First-principles data

According to B2GP-PLYP-D3(BJ)//ωB97X-D3(BJ), gas-phase negative ion formation via e⁻ + WSCl₃ → WCl₃⁻ + S (remark: not checked against measurements) has a 0 K thermochemical threshold energy of 3.52 eV.
At the transition-state theory with Eckart tunneling on CCSD(T)//ωB97X-D3(BJ) level, the gas-phase silylation reaction WF₆ + SiH₂Cl₂ → W(SiHCl₂)F₅ + HF (remark: not checked against measurements; its basis overbinds saddles with such heavy atoms, so the barrier is probably too low) shows a base-10 logarithm of the limiting high-pressure rate constant k_∞ in cm³ molecule⁻¹ s⁻¹ at 100 °C of -43.6, a base-10 logarithm of the limiting high-pressure rate constant k_∞ in cm³ molecule⁻¹ s⁻¹ at 200 °C of -37.4, a base-10 logarithm of the limiting high-pressure rate constant k_∞ in cm³ molecule⁻¹ s⁻¹ at 300 °C of -33.3 and a base-10 logarithm of the limiting high-pressure rate constant k_∞ in cm³ molecule⁻¹ s⁻¹ at 400 °C of -30.4.
At the PBEsol on HSE06 geometries level, Cu on Al's site in α-Al2O3 (space group R-3c) (charge -1, spin 1/2, about C1 symmetry, nucleus: Al with 6 O at 1.84 to 1.98 Å, 3.54 Å from the atom with the most spin) (remark: the isotropic part lacks core polarization) shows a ²⁷Al Fermi contact coupling A_iso of 3.82 MHz and a b(²⁷Al) = (A_∥ − A_iso)/2 of 0.93 MHz.
At the r²SCAN+rVV10 level, polar orthorhombic (Pca21) HfO₂ with Ce on 6.25% of the cation sites (epitaxial constraint: polar phase (111), biaxial strain +3%, orientation of lowest energy for this phase, 1 SQS, Hf₃₀Ce₂O₆₄) (remark: not checked against measurements) shows a relative energy (polar Pca2_1 film = 0) of 0.0 meV per formula unit.
According to PBE0-D3(BJ)//ωB97X-D3(BJ), the pre-reaction complex of the gas-phase silylation RhCl₃ + SiH₄ → Rh(SiH₃)Cl₂ + HCl (multiplicity: singlet) (remark: not checked against measurements; a ground state's spin is unsure) has an enthalpy at 298 K with respect to the infinitely separated reactants of -82.6 kJ mol⁻¹.
At the ωB97M-V//PBE0-D3(BJ) level, gaseous RhI (remark: spin-orbit coupling is treated only roughly) shows an E_BS − E_T (broken-symmetry singlet vs triplet) of 29.0 kJ mol⁻¹.
At the HSE06 ΔSCF on r²SCAN geometries level, an In atom (neighbours O at 2.16, 2.23, 2.26, 2.27 and 2.29 Å; H at 1.80 Å; nearest metal Ga at 3.17 Å; 1.8 Å from the defect) at an O vacancy holding one H (charge -1; as H on metal; the missing O was bonded to 3 In; nearest metals In at 1.6 Å, In at 2.1 Å, In at 2.2 Å, Ga at 2.9 Å and Ga at 3.5 Å) in InGaZnO₄ quenched into the amorphous state at 3 K ps⁻¹ (remark: not checked against measurements; a learned potential made the glass; metals trap two of the electrons, and in HSE06 such forms are almost never as stable as charge +1; without the cell's charged background, about 0.2 eV higher per unit of positive charge) shows a ΔBE(In 3d) relative to the In mean in the defect-free film of 0.00 eV.
At the scalar-relativistic r²SCAN level, an isolated pair of neutral Si and K atoms (lowest electronic state found, spin-unrestricted) shows a difference between the numbers of majority- and minority-spin electrons at 1.6 Å of 1, a difference between the numbers of majority- and minority-spin electrons at 1.8 Å of 1, a difference between the numbers of majority- and minority-spin electrons at 2 Å of 1, a difference between the numbers of majority- and minority-spin electrons at 2.2 Å of 3, a difference between the numbers of majority- and minority-spin electrons at 2.4 Å of 3 and a difference between the numbers of majority- and minority-spin electrons at 2.6 Å of 3.
According to HSE06 on r²SCAN geometries, an O atom (bonded to 2 In and 2 Zn at 1.92 to 2.49 Å) in amorphous InZnO_x (In/Zn = 1/1) (sample 3, generated by quenching, no defect introduced) (remark: such values missed their lab check; a learned potential made the glass) has an oxygen-17 quadrupolar coupling C_Q of 1.62 MHz.
At the transition-state theory on r²SCAN+rVV10 level, the etch step *TiF + *O + HF(g) + H2O(g) → *TiF-F + *O-H + H2O(g) (HF splitting its H-F bond over TiF and O, with H2O as the proton's relay) on fluorinated anatase TiO2(001), with 4.7 terminal F per nm² (1.28 nm² cell) (remark: not checked against measurements; a barrierless path may exist; a higher saddle may lie on the way; the products lie above the transition state; the saddle covers only a later part of the step) shows a log10 of the barrier-crossing rate constant in s⁻¹ from the initial state, 25 °C of 11.4, a log10 of the barrier-crossing rate constant in s⁻¹ from the initial state, 250 °C of 11.8 and a log10 of the barrier-crossing rate constant in s⁻¹ from the initial state, 600 °C of 12.0.
At the B2GP-PLYP-D3(BJ)//ωB97X-D3(BJ) level, gas-phase negative ion formation via e⁻ + YOBr → YO⁻ + Br (remark: not checked against measurements) shows a 0 K thermochemical threshold energy of 2.87 eV.
At the ωB97M-V//ωB97X-D3(BJ) level, gaseous BMe(PH3) (name: methyl(phosphine)boron) (remark: a ground state's spin is unsure; a structure keeps a stray imaginary mode) shows an energy of the optimised, rearranged cation relative to the vertically ionised molecule of -0.95 eV.
According to r²SCAN+rVV10, a free-standing (01-12) film of 8 cation layers cut from α (corundum, R-3c) Ga2O3 (indexed on a 5.0 × 5.0 × 13.4 Å cell, with 1 HF taken up on each face per 27 Å² cell) (remark: not checked against measurements) has a mean d(M–OH) for surface OH bonded to 3 cations of 2.07 Å and a mean Bader charge of surface μ_3-OH of -0.63 e.
At the r²SCAN + transition-state theory with r²SCAN vibrations level, the silicon vacancy on the silicon-terminated (011) face of NiSi in the MnP structure (unreconstructed surface, lowest-energy termination) (remark: this method missed its lab check on pure metals' adatoms; a lower path may exist) shows a log10 of the defect diffusion coefficient in cm²/s at 300 °C perpendicular to [100] of -13.3, a log10 surface mass diffusivity δD [cm³/s], stoichiometric crystal, across [100], 100 °C of -37.4, a log10 surface mass diffusivity δD [cm³/s], stoichiometric crystal, across [100], 300 °C of -27.7 and a log10 surface mass diffusivity δD [cm³/s], stoichiometric crystal, across [100], 400 °C of -25.0.
According to LC-ωPBE-D3(BJ)/SMD//B3LYP-D4, the aqueous cleavage of the Si-H bond of Si(OSiH3)3-H (a cluster model of silicon's native oxide) by water (associative reaction in pure water with 3 more waters included explicitly) (remark: this method missed its lab check; the change with temperature is unreliable) has a log₁₀(k_TST/s⁻¹) per bond (pure H₂O, 80 °C) of -5.4 and a log₁₀(k_TST/s⁻¹) per bond (pure H₂O, 160 °C) of -3.7.
According to RPBE//rev-vdW-DF2, the reaction Rh(EtCp)(chd)* + O* → Rh(EtCp)* + cyclo[CH(O)CH2CH2CHCHCH]* on Rh(111) (chd: 1,3-cyclohexadiene) (remark: this method puts whole depositions too far uphill) has a ΔE of reaction with adsorbates at infinite separation of -1.27 eV.